Calculated properties

compound & space group & theory & remark & highest optical phonon frequency at Γ [cm-1] \\
\hline
MoZn2Al & P4/mmm, #123 & DFT (LDA) & without LO-TO splitting & 346 \\